Calculations on the gas-phase dissociative ionization e⁻ + ZnMe(OCH2CF3) → Zn(OCH2CF3)⁺ (rearranged) + CH3 + 2 e⁻ with r²SCAN-D4//ωB97X-D3(BJ) (remark: not checked against measurements) yield a 0 K thermochemical threshold energy of 11.44 eV.
Calculations on Ag replacing Ga in monoclinic InGaZnO4 (IGZO) [No. 10] (with its cations ordered, in its lowest form at each charge) with HSEsol (remark: not checked against measurements) yield a lowest principal value of the force dipole tensor at defect charge q = 0 (positive when it dilates the crystal) of 3.6 eV, a median of the three elastic dipole tensor eigenvalues for the defect with charge 0 (positive when the crystal tends to expand) of 9.8 eV and a maximum eigenvalue of the elastic dipole tensor P_ij for q = 0 (positive = expansive) of 11.1 eV.
Calculations on an O atom (bonded to 2 Si at 1.61 to 1.62 Å with an angle of 122°; 5.9 Å into the amorphous SiO2 from the interface) in a stack of atomistic model 2 of the all-amorphous SiO2-on-InGaZnO4 stack with r²SCAN ΔSCF on HSE06 geometries (remark: atoms' shifts narrowly missed their lab check; one small model of the interface; includes this model's interface dipole) yield an O 1s chemical shift from the average binding energy in the bulk-like region of the amorphous InGaZnO4 of 1.67 eV.
Calculations on an O atom (bonded to 4 Zn; 3.38 Å from the defect) at an O vacancy (charge 0; the missing O was bonded to 4 Zn; nearest metals Zn at 1.6 Å, Zn at 1.7 Å, Zn at 1.7 Å, Zn at 1.9 Å and Zn at 3.7 Å) in amorphous Ga-Zn oxide (Ga:Zn = 1:5) with LAK on r²SCAN geometries (remark: such values missed their lab check; a learned potential made the glass; the sign means little, as η is near 1) yield a ¹⁷O quadrupolar coupling constant C_Q of -1.77 MHz.
With rev-vdW-DF2 with HSE06 band edges, we obtain for Hf replacing Sn in cassiterite (tin dioxide) (with the pure elements as reservoirs) (remark: not checked against measurements) a ΔH_f (E_F = E_VBM + E_g/2) of -5.23 eV and a lowest-formation-energy charge state at midgap of 0.00 e.
Calculations on amorphous-phase Mo80P20 (melt-quenched) with PBEsol (remark: a learned potential made the glass) yield a typical nearest-neighbor distance r_NN among P atoms of 3.46 Å, a typical P-to-nearest-Mo distance of 2.39 Å and a typical nearest-neighbor distance r_NN among Mo atoms of 2.58 Å.
Calculations on gaseous GaMe2(PH3)⁺ (singlet, cation of: dimethyl(phosphine)gallium) with ωB97X-D3(BJ) yield a zero-point vibrational energy (ZPVE) of 2.711 eV.
Calculations on hexagonal CaZn2 [No. 194] (r2SCAN structure) with LAK yield a product of bulk resistivity and electron mean free path for current along a, with constant mean free path of 15.7 ×10⁻¹⁶ Ω m², a ρ₀λ product along c (constant mean free path approximation) of 14.2 ×10⁻¹⁶ Ω m² and a resistivity-mean free path product ρλ in the constant-λ approximation (from the orientationally averaged conductivity) of 15.1 ×10⁻¹⁶ Ω m².
Calculations on an O atom (bonded to 2 In and 1 Ga; 3.13 Å from the defect) at an O vacancy holding one H (charge +1; as H on metal; the missing O was bonded to 3 In and 1 Ga; nearest metals Ga at 1.8 Å, In at 2.3 Å, In at 2.4 Å, Ga at 3.2 Å and In at 3.3 Å) in amorphous In-Ga oxide (In:Ga = 1:1) with HSE06 on r²SCAN geometries (remark: such values missed their lab check; a learned potential made the glass) yield a ¹⁷O quadrupolar coupling constant C_Q of 5.88 MHz.
With scalar-relativistic r²SCAN, we obtain for an isolated pair of neutral Ba and W atoms (lowest electronic state found, spin-unrestricted) a twice the total spin projection (2S_z) at 0.4 Å of 0.00, a twice the total spin projection (2S_z) at 0.45 Å of 0.00, a twice the total spin projection (2S_z) at 0.5 Å of 0.00, a twice the total spin projection (2S_z) at 0.6 Å of 0.00, a twice the total spin projection (2S_z) at 0.8 Å of 0.00 and a twice the total spin projection (2S_z) at 0.9 Å of 0.00.
Calculations on the reaction CH2FCH=CH2(g) → CH2FCCH2(g) + H(g) (parent molecule: 3-fluoropropene) with B2GP-PLYP-D3(BJ)//ωB97X-D3(BJ) (remark: not checked against measurements) yield a BDE(0 K) of 4.58 eV.
With PBEsol, we obtain for rutile-phase TiO2 containing 2 Al in place of Ti and 1 vacant O site per 8 formula units (lowest arrangement found, (101) film clamped to the lattice of IrO2, space group P1, the ideal rutile cell's axes) (remark: the same calculation in r2SCAN+rVV10 missed its lab check; r2SCAN+rVV10 missed a lab check of how strain shifts anatase's soft mode; undoped rutile TiO2 comes out much too soft) a soft-mode frequency ω_s in the a direction of 264 cm-1, an ω_soft (E ∥ b) of 264 cm-1, a soft-mode frequency (E ∥ c) of 127 cm-1, a ratio of the soft-mode dielectric strength to the ionic permittivity along a of 0.15, a soft-mode fraction of the ionic dielectric constant along b of 0.17 and a fraction of the c-axis ionic permittivity due to the soft mode of 0.42.
Calculations on the dissociation of adsorbed Hf(NH3)Cl4 into adsorbed Hf(NH2)Cl4 and H on the Hf/N-terminated HfN(100) surface with harmonic transition-state theory on RPBE//rev-vdW-DF2 (remark: the program warned about an electronic state; a much lower path may exist) yield a log10 of the forward rate constant in s⁻¹ at 200 °C of -4.7, a log10 of the forward rate constant in s⁻¹ at 300 °C of -1.8, a log10 of the forward rate constant in s⁻¹ at 400 °C of 0.3 and a 300 °C reverse rate constant per site at unit coverages, log10(k/s⁻¹) of -8.6.
Calculations on AlCl/Mo(111) with rev-vdW-DF2 (remark: some starts fell apart, so it may be short-lived) yield a shortest adsorbate-to-substrate Al–Mo bond distance of 2.63 Å, a shortest adsorbate-to-substrate Cl–Mo bond distance of 2.50 Å and a d_Al–Cl of the adsorbed species of 2.37 Å.
Calculations on a H interstitial defect neighboring a H interstitial defect in baddeleyite (zirconia) (charge +1, spin 1/2, about C1 symmetry, nucleus: Zr with 7 O at 2.05 to 2.29 Å, 3.32 Å from the atom with the most spin) with HSE06 (remark: not checked against measurements; this charge is never the stable one) yield a quadrupolar coupling constant of ⁹¹Zr of -21.9 MHz and a quadrupolar asymmetry parameter η_Q of 0.32.
Calculations on B4 Al0.75Sc0.25N with 4.17% As occupancy of the anion site (stress-free, one quasi-random Al36Sc12N46As2 cell, single domain) with HSE06 (remark: not checked against measurements) yield a 33 component of the piezoelectric stress tensor e of 1.99 C/m², a 31 component of the piezoelectric stress tensor e of -0.60 C/m², a 15 component of the piezoelectric stress tensor e of -0.24 C/m² and an effective e31 of a clamped film of -1.48 C/m².